PBE+D3 predicts that orthorhombic Ga4AlAs5 [Imm2] (remark: doubtful: it includes the strain energy of another functional's geometry) has an energy of formation of -0.37 eV/atom.
DFT-LDA predicts that rhombohedral K2TaNbO6 [R3m] has a volume of 12.4 Å³/atom.